Computed values

| Crystal | Space group | System | experimental value | Theory | Remark | Result |
|---|---|---|---|---|---|---|
| orthorhombic La3Bi9O16(NO3)4 | Pmm2 | - | - | HSE06 hybrid DFT | - | net moment 0.0 μB per atom |
| CoNiBeSi | F-43m | - | - | r2SCAN meta-GGA | - | volume 10 Å³ per atom |
| cubic Ga8BiAs7 | F-43m | - | - | r2SCAN+rVV10 | - | density 5.70 g/cm³; energy above competing phases 37 meV/atom; cohesive energy 3.36 eV/atom |
| LaAl3C3 | Pnma | (111) surface | - | r2SCAN meta-GGA | - | surface energy 1.3 J/m² |
| orthorhombic CsBaAu3 | Cmcm | - | - | DFT (PBEsol) | - | net moment 0.0 μB per atom |
| AgCuBeGeS4 | I-4 | - | - | r2SCAN meta-GGA | - | net moment 0.0 μB per atom |
| cubic LiCu3 | Pm-3m | - | - | r2SCAN meta-GGA | - | shear modulus 40 GPa; Young's modulus 107 GPa |
| HfZrC2 | I41/amd | - | - | r2SCAN meta-GGA | - | volume 13 Å³ per atom |
| (101)-oriented tetragonal ordered Ba2Ge0.5Si0.5 surface | P4/mmm | - | - | r2SCAN meta-GGA | on (101), with the saddle 0.01 eV below the gas | barrier to splitting gaseous NH3 in r2SCAN 0.00 eV |
| tetragonal Ba2AgWO6 | I4/m | - | - | r2SCAN meta-GGA | - | density 7.55 g/cm³; energy above competing phases 43 meV/atom; cohesive energy 5.55 eV/atom; states at Fermi level 0.11 per eV per atom |
| RbScAl4CTeSe5 | Cm | - | - | r2SCAN+rVV10 | - | volume 24 Å³ per atom |
| orthorhombic TiS2 | Pnma | - | TiS2 (P-3m1): density 3.28 g/cm³, cohesive energy 4.94 eV per atom (heats of formation) | r2SCAN+rVV10 | - | density 3.24 g/cm³; energy above competing phases 38 meV/atom; cohesive energy 5.17 eV/atom |
| rhombohedral Sn5As6 | R3m | treated as non-magnetic | - | r2SCAN meta-GGA | - | density 6.14 g/cm³; cohesive energy 3.05 eV/atom; states at Fermi level 0.168 per eV per atom |
| cubic Ti6Ga2O | Fm-3m | - | - | HSE06 with spin-orbit coupling | - | calculated band gap 0.3 eV |
| KNa3GeNb2TeO12 | C2/m | temperature: 1200 | - | PET-MAD corrected by r2SCAN | - | difference between the largest and the smallest expansion along the cell's axes, from 300 K to 1200 K, in dynamics under a potential corrected by DFT 7.2 10⁻⁶/K |
| rhombohedral Sc4Hf3Zr2C6N2HF | R3m | - | - | r2SCAN meta-GGA | - | bulk modulus 182 GPa |
| monoclinic Cs4Na3CaSbTe3 | C2/m | - | - | r2SCAN+rVV10 | - | volume 40 Å³ per atom |
| tetragonal La2Bi | I4/mmm | - | - | r2SCAN+rVV10 | - | volume 34 Å³ per atom |
| orthorhombic SiS2 | - | - | density 2.02 g/cm³ (orthorhombic), cohesive energy 4.21 eV per atom (heats of formation) | r2SCAN+rVV10 | - | density 2.10 g/cm³; energy above competing phases 8 meV/atom; cohesive energy 4.39 eV/atom |
| Na3CuMgMo3O12 | Ia-3 | - | - | r2SCAN meta-GGA | - | volume 13 Å³ per atom |
| cubic Ca6SnO8 | Fm-3m | - | - | HSE06 hybrid DFT | - | energy of formation -2.8 eV per atom |
| Hf6Rh7As3Te4 | R3 | (21-34) surface | - | r2SCAN meta-GGA | may be polar | surface energy 1.4 J/m² |
| Mn3In2Cl8 | R-3m | - | - | r2SCAN+rVV10 | - | density 3.22 g/cm³; energy above competing phases 41 meV/atom; cohesive energy 3.45 eV/atom |
| orthorhombic ordered LaGa0.5Al1.5 | Fmmm | - | - | r2SCAN meta-GGA | - | energy of formation -0.6 eV per atom |
| AgCu3O4 | P2/m | - | - | HSE06 hybrid DFT | the magnetic order is undecided | net moment 0.0 μB per atom |
| orthorhombic Zr3Pd4P3 | Pnma | - | - | r2SCAN meta-GGA | - | density 8.32 g/cm³; energy above competing phases -17 meV/atom; cohesive energy 5.48 eV/atom; states at Fermi level 0.47 per eV per atom |
| Mg11Ga18S36 | P1 | - | - | HSE06 hybrid DFT | - | calculated least direct gap 3.58 eV; calculated band gap with spin-orbit coupling 3.52 eV; energy above competing phases 40 meV/atom |
| tetragonal Co2AlTe | I4/mmm | - | - | r2SCAN meta-GGA | - | volume 17 Å³ per atom |
| monoclinic AgGePH3Br3 | Cc | - | - | HSE06 hybrid DFT | - | calculated band gap 3.3 eV |
| triclinic Mn4Rh6O19 | P-1 | - | - | r2SCAN meta-GGA | - | shear modulus 111 GPa; Young's modulus 286 GPa |
| hexagonal Pt3AgB | P-62m | - | - | DFT-LDA | - | net moment 0.0 μB per atom |
| YPd2Sb | Fm-3m | - | - | r2SCAN meta-GGA | - | volume 19 Å³ per atom |